When the (110) surface plane of rock-salt indium monophosphide (9.8 Å film) is calculated with PBE, the mean nearest-neighbour (NN) spacing is 2.684 Å, the slab thickness between the outermost nuclei is 7.706 Å and the shortest interatomic contact is 2.660 Å.

When the (110) surface plane of tetragonal Fe<sub>2</sub>CoPd in P4/mmm (3.9 Å film) is calculated with PBE, the mean nearest-neighbour (NN) spacing is 2.410 Å, the slab thickness between the outermost nuclei is 1.956 Å and the shortest interatomic contact is 2.331 Å.

We ran PBEsol on the (010) surface of TaNb2CN2 in Imm2 (6.6 Å film) and found that its mean nearest-neighbour (NN) spacing is 2.125 Å, its slab thickness between the outermost nuclei is 4.696 Å and its shortest interatomic contact is 2.022 Å.

We ran r2SCAN on the (010) surface plane of monoclinic ordered Ta<sub>0.5</sub>Nb<sub>0.5</sub>C in C2/m (7.9 Å film) and found that its mean nearest-neighbour (NN) spacing is 2.141 Å, its slab thickness between the outermost nuclei is 6.318 Å and its shortest interatomic contact is 2.079 Å.

When the (001) surface plane of scheelite-type zirconium(IV) silicate (10.6 Å film) is calculated with PBE, the mean nearest-neighbour (NN) spacing is 1.750 Å, the slab thickness between the outermost nuclei is 9.676 Å and the shortest interatomic contact is 1.676 Å.

When the (010) surface plane of monoclinic CuIn<sub>2</sub> in C2/m (3.5 Å film) is calculated with PBE, the mean nearest-neighbour (NN) spacing is 2.616 Å, the slab thickness between the outermost nuclei is 1.790 Å and the shortest interatomic contact is 2.616 Å.

When the (10-11) surface plane of rhombohedral ordered Hf<sub>0.2</sub>Zr<sub>0.8</sub>Se<sub>2</sub> in R-3m (8.5 Å film) is calculated with PBEsol, the mean nearest-neighbour (NN) spacing is 2.584 Å, the slab thickness between the outermost nuclei is 8.177 Å and the shortest interatomic contact is 2.490 Å.

When the (100) surface of NaN3 in C2/m (11.8 Å film) is calculated with PBEsol, the mean nearest-neighbour (NN) spacing is 1.501 Å, the slab thickness between the outermost nuclei is 9.688 Å and the shortest interatomic contact is 1.176 Å.